| formula | symmetry | system | theory | result |
|---|---|---|---|---|
| Ga2O3 (gallium sesquioxide) | R3m, No. 160 | - | r²SCAN | unit-cell edge length a 3.151 angstrom; lattice parameter c 17.90 angstrom |
| MgZrAu6 | C2/m, No. 12 | neutral Au vacancy defect (VAu) (next to 8 Au, 2 Mg and 2 Zr), 32-atom cell, from the pure elements | PET-OMAD-S (machine-learned potential) | defect formation energy 1.2 eV |
| Cd3Zn3Te2S2Se2 | Cm | - | Stillinger-Weber (force field) | K0 64 GPa |
| ordered BaSi0.75Ge0.25N2 | P-4, No. 81 | - | r²SCAN | electron effective mass 0.95 m₀ |